Computed values

HSE06-D3//r2SCAN+rVV10 run on AlMe3 adsorbed on amorphous Al2O3 with 7.2 F per nm², associative (non-dissociative) adsorption at 0.90 nm⁻² (remark: not checked against measurements; partly dissociated, with a bond stretched by over 18%; one small patch, and a learned potential made the glass; the surface is metastable, as it has a lower form; at best metastable, as a reacted form is lower in r2SCAN+rVV10; a bond of the surface opens) finished: adsorption energy (against half a free Al2Me6 molecule) = -0.95 eV
ωB97M-V//r2SCAN+rVV10 run on AlMe2Cl adsorbed on fluorinated monoclinic HfO2(-111), with 18.3 F per nm², associative (non-dissociative) adsorption at 0.76 nm⁻² (remark: not checked against measurements; the surface is metastable, as it has a lower form; a bond of the surface opens) finished: adsorption energy (against half a free [AlMe2Cl]2 molecule) = -0.81 eV
ωB97M-V//r2SCAN+rVV10 run on AlCl₃ adsorbed on AlN(10-10) with one OH on each top Al and one H on each top N, associative (non-dissociative) adsorption at 1.08 nm⁻² (remark: not checked against measurements; the surface is metastable, as it has a lower form; a bond of the surface opens) finished: adsorption energy (against half a free Al2Cl6 molecule) = -1.52 eV
r2SCAN+rVV10 on rescaled rev-vdW-DF2 geometries run on atomic B on the Al-terminated Al3Ta(110) surface, 1.4 B atoms/nm², most stable site (remark: the same calculation in rev-vdW-DF2 missed its lab check on pure metals) finished: adsorption energy (B taken from gaseous BH3 minus 3/2 H2, negative if exothermic) = 0.72 eV
vdW-DF2 run on clean Si-Co-Si trilayer-terminated CoSi₂(111) with adsorbed AlCl₃, associative (non-dissociative) adsorption at 0.91 nm⁻² (remark: not checked against measurements) finished: adsorption energy (against half a free Al2Cl6 molecule) = -0.16 eV
r2SCAN+rVV10 run on one CH4 molecule on free-standing pristine graphene (remark: r2SCAN+rVV10 missed its lab check on the few such cases measured) finished: adsorption energy (in its physisorption well, negative if bound) = -0.137 eV
rev-vdW-DF2//r2SCAN+rVV10 run on AlCl₃ adsorbed on Ge(111)-(1×1)-H with monolayer H termination of the top Ge atoms, associative (non-dissociative) adsorption at 0.80 nm⁻² (remark: not checked against measurements) finished: adsorption energy (against half a free Al2Cl6 molecule) = -0.07 eV
r2SCAN+rVV10 run on AlCl₃ on GaN(0001) terminated by a 3:1 mix of OH and H₂O on the top Ga atoms, associative (non-dissociative) adsorption at 0.95 nm⁻² (remark: not checked against measurements; the slab has an unscreened polarization field; the surface is metastable, as it has a lower form; a bond of the surface opens) finished: adsorption energy (against half a free Al2Cl6 molecule) = -2.23 eV
r2SCAN+rVV10 run on AlCl₃/O-terminated TiN(111), the O filling every site of the would-be next N layer, associative (non-dissociative) adsorption at 1.08 nm⁻² (remark: not checked against measurements; an idealized termination; a bond of the surface opens) finished: adsorption energy (against half a free Al2Cl6 molecule) = -0.84 eV
rev-vdW-DF2//r2SCAN+rVV10 run on AlMe3 adsorbed on fluorinated rutile TiO2(110), with 5.2 terminal F and 5.2 bridging F per nm², coverage 0.87 per nm², intact (remark: not checked against measurements; the gap nearly closes, so it's sensitive to the cell and method; depends on the slab's thickness; the surface is metastable, as it has a lower form; at best metastable, as a reacted form is lower in r2SCAN+rVV10) finished: adsorption energy (against half a free Al2Me6 molecule) = 0.08 eV
rev-vdW-DF2//r2SCAN+rVV10 run on AlMe2Cl adsorbed on α-cristobalite SiO2(101) with 4.9 NH2 per nm², associative (non-dissociative) adsorption at 0.61 nm⁻² (remark: not checked against measurements; the surface is metastable, as it has a lower form) finished: adsorption energy (against half a free [AlMe2Cl]2 molecule) = -0.98 eV
ωB97M-V//r2SCAN+rVV10 run on AlMe2Cl adsorbed on bare bixbyite In2O3(111), associative (non-dissociative) adsorption at 0.56 nm⁻² (remark: not checked against measurements) finished: adsorption energy (against half a free [AlMe2Cl]2 molecule) = -2.50 eV